First-principles data

sphalerite (zinc sulfide), complex of an interstitial H atom and a missing Zn atom (H_i–V_Zn), defect charge -1, point group C3v
functional: HSE06 at r2SCAN's lattice
bond length r(H–S) at the defect centre (64-site cell, one-point Brillouin-zone sampling): 1.357 Å